Calculated properties

SiO2(101) surface (α-cristobalite) bearing 4.9 OH/nm² as single silanols, reaction O-Hf(C5H5)(NMe2)2* + H2 → O-HfH(C5H5)(NMe2)* + HNMe2 (co-reactant's ligand exchange; following O-H* + HfCp(NMe2)3 → O-Hf(C5H5)(NMe2)2* + HNMe2; the grafted Hf is bonded to one O of the surface), in-plane supercell area 1.63 nm² by r²SCAN+rVV10 (remark: not checked against measurements) → E_ads before reaction (negative = bound) -0.05 eV